Calculated properties

| compound | case | theory | remark | E^f (q = +1) [eV] | E^f (q = 0) [eV] |
|---|---|---|---|---|---|
| an O vacancy near the interface of Al2O3 on In-terminated InP(001) | 5.8 Å into the amorphous Al2O3 from interface 2, the lower cation-terminated (001) face of InP against Al2O3, at a site bonded to 3 Al, Fermi level at the VBM of InP, against O2 molecules | HSE06 | one site in one model; not checked against measurements | 5.16 | 6.30 |